First-principles data

Within optB88-vdW on rev-vdW-DF2 geometries, an ordered monolayer of the phosphonic acid C18H39O3P (R-PO(OH)2 → RPO3* + H2, R = octadecyl) on pristine Ni(111) (4.81 molecules per nm², 1 per cell) (remark: not checked against measurements; noisy by about 0.05 eV) is found to have a substrate workfunction (WF) before SAM deposition of 5.38 eV.
An ordered monolayer of the amine C6H7N (R-NH2 → RNH2*, R = phenyl) on unpassivated (001) face of β-Mo₂N (3.69 molecules per nm², 2 per cell) was studied in optB88-vdW on rev-vdW-DF2 geometries (remark: not checked against measurements; r2SCAN+rVV10's magnetism here may be an artefact; noisy by about 0.05 eV), where its substrate workfunction (WF) before SAM deposition equals 4.15 eV.